DFT results

Calculations on In<sub>2</sub>S<sub>2</sub>Te (I4<sub>1</sub>md, no. 109) with PET-OMAD-S (machine-learned potential) (remark: without LO-TO splitting) yield a highest-frequency Γ mode without LO–TO splitting of 333 cm-1. Calculations on Mg<sub>2</sub>Sc<sub>2</sub>MoWO<sub>8</sub> (C2/m, no. 12) (at 10 GPa) with r²SCAN+D3(BJ)-ATM (remark: not the ground state) yield a volume of 11.0 Å³ per atom. Calculations on CrAg<sub>3</sub>S<sub>4</sub> (P-43m, no. 215) (on the lattice of CrAg3Se4) with PBEsol (remark: without LO-TO splitting) yield a highest-frequency Γ mode without LO–TO splitting of 383 cm-1. With PBEsol+DMFT, we obtain for Ni3AgN (Pm-3m, No. 221) (+1.5% biaxial strain in the (001) plane) a maximum dynamically screened moment of a d shell in the paramagnetic state of 0.298 μ_B, a max. d-shell μ<sub>inst</sub> of 1.062 μ_B and a m*/m<sub>band</sub> of 1.881. Calculations on ScPdCoIn (F-43m, no. 216) with GAM yield an electronic density of states near the Fermi level (within about 0.2 eV) of 0.503 states/eV per atom, an average Fermi velocity of 4.283 10⁵ m/s, a spin polarization near E<sub>F</sub> of 7.46 %, an arithmetic mean of the Voigt and Reuss shear moduli of 61.22 GPa, a VRH Young's modulus of 152.9 GPa and a c<sub>11</sub> of 153.4 GPa. Calculations on Cd6Te5Se (Cm) (+2.25% biaxial strain in the (010) plane, other dimensions held) with HSE06 yield a min. optical phonon freq. at Γ (imag. as negative) of 30.68 cm-1. With SG4, we obtain for MgTaPd<sub>6</sub> (P4/mmm, no. 123) an electronic density of states near the Fermi level (within about 0.2 eV) of 0.457 states/eV per atom. Calculations on PtAg<sub>3</sub> (Pm-3m, no. 221) (+2% biaxial strain in the (111) plane) with PBEsol (remark: without LO-TO splitting) yield a highest-frequency Γ mode without LO–TO splitting of 183 cm-1. Calculations on LiSb<sub>3</sub>O<sub>4</sub>Br<sub>2</sub> (Amm2, no. 38) with r2SCAN yield an ε<sub>s</sub> of 42.3. With r²SCAN+SOC, we obtain for V<sub>2</sub>CO (P4/mmm, no. 123) (remark: not the ground state; doubtful) an electronic density of states near the Fermi level (within about 0.2 eV) of 0.608 states/eV per atom, a largest local magnetic moment (spin contribution) of 2.050 μ_B and a magnitude of the largest atomic orbital magnetic moment of 0.033 μ_B. Calculations on FrRbNa<sub>2</sub>OBr<sub>2</sub> (I4mm, no. 107) with PBEsol yield a volume of 29.5 Å³ per atom. Calculations on InAlPBi (P222<sub>1</sub>, no. 17) with mBEEF yield a formation energy from the elements of -0.17 eV per atom.